DFT results

Q: What does HSE06 on r2SCAN geometries give for an In atom (neighbours O at 2.10, 2.19, 2.23, 2.27, 2.31, 2.49 and 2.62 Å; nearest metal Ga at 3.13 Å; 4.01 Å from the defect) at an O vacancy (charge +1; the missing O was bonded to 2 In and 1 Ga; nearest metals Ga at 2.0 Å, In at 2.1 Å, In at 2.2 Å, Ga at 3.7 Å and In at 3.7 Å) in amorphous In-Ga oxide (In:Ga = 1:1) (remark: not checked against measurements; a learned potential made the glass; this method's Ga and In couplings were 30 to 70% too small in two measured radicals; the isotropic part lacks core polarization; this form is never the stable one in HSE06)?
A: The Fermi contact term for ¹¹⁵In is 95.0 MHz, the smallest-magnitude principal value of the ¹¹⁵In hyperfine tensor is 94.0 MHz, the middle eigenvalue of the In-115 hyperfine matrix (ordered by magnitude) is 94.0 MHz and the largest-magnitude principal value of the ¹¹⁵In hyperfine tensor is 97.0 MHz.